bare Ru(0001), reaction [C4H9S]* + AlCl3 → Cl* + [C4H9S]AlCl2* at a full inhibitor layer of butanethiol (bound by BuSH → C4H9S* + ½ H2; 5.7 per nm²), less one molecule per cell,, 1.57 nm² cell, gas at 10 Pa | transition-state theory on optB88-vdW//r2SCAN+rVV10 (remark: not checked against measurements; a higher saddle may lie on the way; an unconfirmed saddle; the product can fall back, so it assumes a further step that takes 1 s; the separated products may be too high; with estimated vibrations) | log10 of the net turnover frequency in s⁻¹ at 150 °C, neglecting competing reactions -7.5 | log10 of the net turnover frequency in s⁻¹ at 250 °C, neglecting competing reactions -6.1 | log10 of the net turnover frequency in s⁻¹ at 350 °C, neglecting competing reactions -5.1